Simulation summary

We ran LAK on r²SCAN geometries on an In atom (neighbours O at 2.07, 2.08 and 2.12 Å; H at 1.76 Å; nearest metal Ga at 3.28 Å; 1.76 Å from the defect) at an O vacancy holding two H (charge +2; as one H on metal and a hydroxyl; the missing O was bonded to 2 In and 1 Ga; nearest metals In at 2.1 Å, In at 2.4 Å, Ga at 2.4 Å, Ga at 3.2 Å and Zn at 3.5 Å) in amorphous In-Ga-Zn oxide (In:Ga:Zn = 3:1:2) (remark: such values missed their lab check, which had only other elements; a learned potential made the glass) and found that its quadrupole coupling C_Q of ¹¹⁵In is -154 MHz and its field-gradient asymmetry η is 0.87.